Calculated properties

α-Al2O3 (R-3c), N on O's site next to interstitial H, charge +1, spin 1/2, about C1 symmetry, nucleus: Al with 5 O at 1.82 to 2.01 Å and 1 N at 2.18 Å, 2.18 Å from the atom with the most spin by hybrid DFT (HSE06) -> ²⁷Al nuclear quadrupole coupling constant (NQCC) 4.72 MHz, asymmetry parameter η 0.62, Voronoi spin population of the atom 0.005 electrons, N_s↑ − N_s↓ in the atom's PAW sphere -0.002 electrons, integrated d spin density inside the atomic PAW sphere 0.003 electrons
wurtzite aluminum nitride (P6_3mc, hexagonal), H(i)–H(i) center, charge -1, spin 1/2, about C3v symmetry, nucleus: Al with 4 N at 1.88 to 1.89 Å, 3.83 Å from the atom with the most spin, mean of 3 alike by DD-PBE0 on HSE06 geometries (remark: this charge is never the stable one) -> ²⁷Al nuclear quadrupole coupling constant (NQCC) 0.59 MHz, Voronoi spin population of the atom 0.003 electrons